| Compound | Space group | Method | Remark | Formation energy [eV/atom] |
|---|---|---|---|---|
| Pb2SnTiO6 | P4/mmm | LDA | doubtful: it includes the strain energy of another functional's geometry | -2.17 |
| cubic rubidium lead iodide | - | r²SCAN | - | -1.23 |
| La2AsO2 | I4/mmm | LDA | doubtful: it includes the strain energy of another functional's geometry | -2.80 |
| ZrSi3CGe3 | Pmm2 | LDA | doubtful: it includes the strain energy of another functional's geometry | 0.10 |